[DFT (LDA)] VMg₂O₄ in Fd-3m, No. 227: density of states within about 0.4 eV of the Fermi energy = 0.371 states/eV per atom, spin polarisation near the Fermi level = 99.07 %, max. atomic spin moment ms = 0.926 μB
[PET-MAD-S 1.6 (machine-learned potential)] Ru₄Ba₄AsP₃F₄ in I4mm, No. 107: polycrystalline shear modulus in the Voigt-Reuss-Hill approximation = 40.88 GPa, Hill-averaged Young's modulus = 103.0 GPa, Γ-point frequency of the computational cell's topmost phonon branch = 366.3 1/cm, energy of mixing ΔE_mix (reference states: BaRuPF and BaRuAsF, both in space group P4/nmm) = -1.972 meV/atom, Voigt-Reuss-Hill Poisson ratio ν_VRH = 0.260, vL (polycrystal) = 4.483 km s⁻¹
[AM05] NbZrHfN₂ in R3m, No. 160: density of states within about 0.4 eV of the Fermi energy = 0.366 states/eV per atom
[TM] Rh₃FeSc₄ in I4/mmm, No. 139, neutral iron vacancy (VFe), vs. pure elements, 32 atoms/cell (remark: doubtful: it includes the strain energy of another functional's geometry): energy of formation = 0.55 eV
[DD-r2SCANH] MgSO₄ (magnesium sulfate) in Pmn2₁, No. 31, magnesium-site silver (AgMg), 1 in every 4 substituted: calculated max. energy gap near EF = 4.715 eV, calculated energy of the lowest unoccupied state relative to the highest occupied state = 4.442 eV, total spin magnetic moment of the cell = 1 μB, max. atomic spin moment ms = 0.689 μB
[r2SCAN+SOC] Nb3In in P4/mmm, (110) surface, 7.2 Å film: density of states within about 0.2 eV of the Fermi energy = 0.949 states/eV per atom
[DFT-r2SCAN] xilingolite (Bi₂Pb₃S₆), lead-site aluminum (AlPb) (site 3 of 3), dopant: Al, 8.33% (remark: doubtful: the result may have an error that comes from the set-up or the analysis): average distance from the dopant site to its 6 nearest neighbors = 2.624 angstrom
[DFT-r2SCAN] Ni₂CoRuSi₈ in I4/mmm, No. 139: density of states within about 0.4 eV of the Fermi energy = 0.275 states/eV per atom